Calculated properties

compound, symmetry, case, method, remark, result
magnesium monoxide (MgO), -, "Hg incorporated on the Mg sublattice, N↑ − N↓ equivalent to 1 μB at q = -1 and 0 μB at q = -2", DD-r2SCAN, -, configuration-coordinate difference ΔQ between the q = -1 and q = -2 equilibrium geometries 1.26 amu^½ Å; ΔR_max between charge states -1 and -2 0.09 angstrom
"hydroxylated α-cristobalite SiO2(101) (single silanols, 4.9 OH/nm²)", -, "band of the rock of CH3 bonded to Si (mixed with the antisymmetric Si-C stretch of CH3 bonded to Si; motion of the slab's own bonds; the 3rd highest in wavenumber of 3 such; 2 modes per cell) at the reacting site before the step O-SiMe3* + SiH(NMe2)3 → O-SiH(NMe2)2* + SiMe3(NMe2) (earlier: SiMe3(NMe2) binds at O-H and loses NMe2 as HNMe2), cell area 1.6 nm²", r2SCAN+rVV10, "less sure, as it couples to atoms that were held", contribution of the assigned motion to the band 51 %
wurtzite GaN, P63mc, "In on Ga's site next to Mn on Ga's site, charge 0, spin 2, about Cs symmetry, nucleus: Mn with 4 N at 1.92 to 2.03 Å, part of the defect and with the most spin", DD-PBE0 on HSE06 geometries, "transition-metal guests' couplings missed their lab check; the orbital term is left out, and may be large", isotropic ⁵⁵Mn HFC a_iso -95.1 MHz; uniaxial hyperfine parameter b of manganese-55 (defined by A∥ = a + 2b) 20.8 MHz
amorphous indium gallium zinc oxide with an atomic ratio of In:Ga:Zn = 4:1:1, -, "O atom (bonded to 2 In and 2 Ga; 2.88 Å from the defect) at an O vacancy (charge +2; the missing O was bonded to 2 In and 1 Ga; nearest metals In at 2.5 Å, Ga at 2.6 Å, In at 2.6 Å, In at 3.2 Å and In at 3.5 Å)", r2SCAN meta-GGA, such values missed their lab check; a learned potential made the glass, ¹⁷O QCC (C_Q) -2.43 MHz; electric field gradient asymmetry parameter 0.14
SiO2 on the basal planes of 4H-SiC, -, "C atom (bonded to 4 Si at 1.79 to 1.86 Å; 2.5 Å from the defect's centre; 1.6 Å into the 4H-SiC from the interface at the Si face (0001) of 4H-SiC) at a C dangling bond (backed by three Si, a C adatom over a second-layer C) with N in place of the C (charge -1; spin moment 1 μB; 0.3 Å into the amorphous SiO2 from the interface at the Si face (0001) of 4H-SiC) in a stack", PBEsol ΔSCF on HSE06 geometries, atoms' shifts narrowly missed their lab check; one small model of the interface; its carriers may lie in a trap of the stack's own; atoms move off their sites, "C 1s initial-state shift with respect to the average binding energy in the interior of the 4H-SiC without the defect -1.26 eV; total minus initial-state C 1s core-level shift, both referenced to the mean line inside defect-free 4H-SiC 0.10 eV"
*N2O → *N2 + *O over Pt(111), -, -, rev-vdW-DF2, not checked against measurements, reaction energy for separately adsorbed reactants and products -1.73 eV
reaction Sc(N(CH3)2)* → Sc* + N(CH3)2* on Sc/Si-terminated ScSi(010) (axes c < a < b), -, -, r2SCAN+rVV10//rev-vdW-DF2, "the same calculation in rev-vdW-DF2 missed its lab check; only an estimate, as no saddle converged", "E_TS − E_IS, with the adsorbed reactant as initial state 1.15 eV"
a-InGaO (In:Ga = 1:2), -, "Ga atom (with a share of the trapped electrons; neighbours O at 1.78, 1.93 and 1.94 Å; nearest metal Ga at 2.39 Å; 2.5 Å from the defect) at an O vacancy holding one H (charge -1; as H on metal; the missing O was bonded to 3 Ga; nearest metals Ga at 1.9 Å, Ga at 2.2 Å, Ga at 2.5 Å, Ga at 2.5 Å and Ga at 2.9 Å)", r2SCAN meta-GGA, "such values missed their lab check; a learned potential made the glass; metals trap two of the electrons, and in HSE06 such forms are almost never as stable as charge +1; includes a lasting rearrangement of the glass", ⁷¹Ga quadrupole coupling constant (C_Q) -27.8 MHz; electric field gradient asymmetry parameter 0.08
a-InZnO (In:Zn = 1:1), -, "O atom (bonded to 2 In and 2 Zn; 3.19 Å from the defect) at an O vacancy holding one H (charge +1; as H on metal; the missing O was bonded to 1 In and 3 Zn; nearest metals Zn at 2.0 Å, In at 2.2 Å, Zn at 2.3 Å, In at 3.0 Å and Zn at 3.1 Å)", HSE06 on r2SCAN geometries, such values missed their lab check; a learned potential made the glass; includes a lasting rearrangement of the glass, ¹⁷O QCC (C_Q) 2.41 MHz
ligand exchange Rh(acac)(COD) + SiH2I2 → Rh(COD)I + SiH2IOC(CH3)(CHC(CH3)(O)) in the gas phase, -, "acac: acetylacetonate, cod: 1,5-cyclooctadiene", ωB97X-D3(BJ), -, entropy of reaction at 298 K and 1 bar 26.2 J/(mol K); ΔZPE of reaction 1.4 kJ/mol
SiO2 on pseudomorphic Si0.75Ge0.25(110) with the in-plane lattice constant of Si, -, "Si dangling bond (backed by three Si, a centre of the Pb family) near the interface, 0.7 Å into the Si0.75Ge0.25 from interface 2, total charge 0, reaction: Si-H + HF → Si-F + H2", r2SCAN + harmonic transition-state theory, one path at one site in one model; an end point may not be fully relaxed; only H's modes are counted; no tunnelling; not checked against measurements, forward H/D kinetic isotope effect at 125 °C 3.0; forward H/D kinetic isotope effect at 400 °C 2.1
amorphous Ga-Zn oxide (Ga:Zn = 5:1), -, "O atom (bonded to 3 Ga at 1.84 to 2.07 Å), defect-free, quenched sample 7", HSE06 on r2SCAN geometries, such values missed their lab check; a learned potential made the glass, ¹⁷O QCC (C_Q) 5.30 MHz